1. Hf2N2Se (space group Immm): DFT (r2SCAN) static k value 26.1
2. CaNi2B2 (space group C2/c): MACE-MPA-0 (machine-learned potential) min. optical phonon freq. at Γ (imag. as negative) 124.3 1/cm
3. Sr2AgAs (space group R-3m): B1WC calculated energy gap 0.99 eV
4. MgCd2HgS4 (space group Amm2): DFT (PBEsol) formation energy -0.72 eV/atom
5. NiAs-type BaO (space group P6_3/mmc), -2% biaxial strain in the (11-20) plane: sX-LDA V/N 18.8 Å3/atom
6. Zr2S3Se (space group Pm): rev-vdW-DF2 formation energy -1.66 eV/atom
7. WPd2 (space group Immm): optPBE-vdW N(E) within ~0.2 eV of EF 0.611 states/eV per atom, average vF 4.772 10⁵ m/s, intraband plasma frequency ωp (isotropic average) 5.274 eV, bulk resistivity × MFP, directional mean 9.947 10⁻¹⁶ Ω m²
8. LaGa6AlN8 (space group P-42m): DFT (PBEsol) (remark: without LO-TO splitting) highest phonon wavenumber at q = 0 (without LO–TO splitting) 717 1/cm
9. CaRh3Ga2 (space group P6/mmm): hybrid DFT (HSE06) GH 63.74 GPa, E_VRH 165.5 GPa, elastic stiffness c11 198.0 GPa, elastic stiffness c12 69.32 GPa, elastic stiffness c13 121.3 GPa, elastic stiffness c33 247.3 GPa
10. Rh3Cu (space group P4/mmm): rev-vdW-DF2 min. optical phonon freq. at Γ (imag. as negative) 129.6 1/cm
11. Nb3Co4Zn (space group R-3m): MACE-MPA-0 (machine-learned potential) GH 22.77 GPa, E_VRH 65.62 GPa, elastic stiffness c11 251.1 GPa, elastic stiffness c12 190.5 GPa, elastic stiffness c13 129.0 GPa, elastic stiffness c33 269.9 GPa
12. Ti3InAl2 (space group P4/mmm): PET-OMAD-S (machine-learned potential) min. optical phonon freq. at Γ (imag. as negative) 95.61 1/cm
13. YScSe2O6F2 (space group Pm): HSE06+BSE binding energy Eb of the lowest-energy direct exciton 1.424 eV, excitation energy of the lowest-lying bright excitonic state 3.854 eV, refractive index at 589 nm including excitonic effects 1.862
14. AlYSn2 (space group I4/mmm): DFT (r2SCAN) D_calc 6.219 g cm⁻³, mean distance to the closest neighbouring atom 3.135 Å, lattice parameter along the a axis 4.434 Å, c lattice constant 9.597 Å, average nearest-neighbor distance at the 12-coordinate Al site 3.223 Å
15. Ti2TaMo3 (space group Cmm2): DFT (PBEsol) resistivity ρ at 300 K 24.6 micro-ohm cm
16. PtGe2 (space group Fm-3m): DFT (r2SCAN) N(E) within ~0.2 eV of EF 0.372 states/eV per atom, average vF 8.085 10⁵ m/s
17. SiSn (space group R-3m), -1% uniaxial strain along [0001]: DFT (LDA) N(E) within ~0.2 eV of EF 0.220 states/eV per atom
18. BaSrPtSi (space group R3m): DFT (r2SCAN) V/N 34.9 Å3/atom
19. xenotime-type LuPO4, at 16 GPa: DFT (r2SCAN) lattice parameter along the a axis 6.585 Å, c lattice constant 5.851 Å, D_calc 7.067 g cm⁻³, mean distance to the closest neighbouring atom 1.628 Å, shortest O–neighbor distance in the first coordination shell 1.521 Å, distance from oxygen to the furthest atom in its first coordination sphere 1.521 Å; vs expt.: LuPO4 (I41/amd) at ambient pressure: density = 6.5 g/cm³ (single crystal, Ce-activated); LuPO4 (zircon, I41/amd) at ambient pressure: a = 6.792, c = 5.955 Å
20. BaZn2GaSn (space group I4mm): SevenNet-0 (machine-learned potential) (remark: doubtful: it relaxed to a cell whose proportions differ from the given one's by over 8%) V/N 24.5 Å3/atom
21. TaIn3 (space group I4/mmm): BEEF-vdW (remark: without LO-TO splitting) highest phonon wavenumber at q = 0 (without LO–TO splitting) 157 1/cm
22. TiTa3C2 (space group P3m1): DFT (r2SCAN) lattice parameter along the a axis 3.095 Å, c lattice constant 9.855 Å, D_calc 12.49 g cm⁻³, mean distance to the closest neighbouring atom 2.173 Å
23. ScNiGe (space group P6_3mc): SG4 N(E) within ~0.2 eV of EF 0.609 states/eV per atom
24. Pt2AgB (space group Cmmm): PET-MAD-S 1.6 (machine-learned potential) formation energy -0.08 eV/atom